Calculated properties

crystal & space group & functional & mean phonon frequency (Ca) [cm-1] & mean phonon frequency (Fe) [cm-1] & mean phonon frequency (Sn) [cm-1] & mean phonon frequency (O) [cm-1] \\
\hline
CaFeSn$_{2}$O$_{6}$ & P4$_{2}$/nmc & r²SCAN+U & 205 & 195 & 214 & 429 \\